formula	symmetry	system	method	remark	result
Ag2Ba3Mg (110)	No. 123	5.7 Å film	r2SCAN+SOC	-	average DOS within approximately ±0.2 eV of the Fermi level 0.942 states/eV per atom
AsMgPt (110)	No. 216	12.8 Å film	vdW-DF3-opt2	-	average DOS within approximately ±0.2 eV of the Fermi level 0.429 states/eV per atom
Ti5GaSb2	I4/mcm	(101) surface, 6.9 Å film	PBEsol	-	average DOS within approximately ±0.2 eV of the Fermi level 1.299 states/eV per atom
Pt2Sc3	-	slab model of the (10-10) surface, about 12 Å thick	r2SCAN	-	average DOS within approximately ±0.2 eV of the Fermi level 0.727 states/eV per atom
InTa4 (001)	No. 87	3.5 Å film	r2SCAN+SOC	doubtful	average DOS within approximately ±0.2 eV of the Fermi level 0.883 states/eV per atom
Ba2Au	I4/mcm	(100) surface, 11.8 Å film	HSEsol	-	average DOS within approximately ±0.2 eV of the Fermi level 0.663 states/eV per atom
HfPdSi	P-62m	(10-10) surface, 13.2 Å film	HISS	-	average DOS within approximately ±0.2 eV of the Fermi level 0.213 states/eV per atom
AsMn2Sb (11-20)	No. 187	7.5 Å film	HISS	-	average DOS within approximately ±0.2 eV of the Fermi level 0.246 states/eV per atom; electron spin polarization in an energy window around EF 99.14 %; maximum site-projected spin moment 4.340 μB
La5FeAg2	Pbam	(010) surface, 12.2 Å film	r2SCAN	-	average DOS within approximately ±0.2 eV of the Fermi level 0.886 states/eV per atom
Al4CoNi2Pt	No. 99	-	r2SCAN	-	average DOS within approximately ±0.2 eV of the Fermi level 0.377 states/eV per atom; electron spin polarization in an energy window around EF 4.93 %; maximum site-projected spin moment 0.823 μB
Hf3Ir2RhAl3	P-62m	-	r2SCAN	-	average DOS within approximately ±0.2 eV of the Fermi level 0.445 states/eV per atom
GaMgSc (10-10)	No. 194	12.3 Å film	HSE12s	doubtful	average DOS within approximately ±0.2 eV of the Fermi level 0.712 states/eV per atom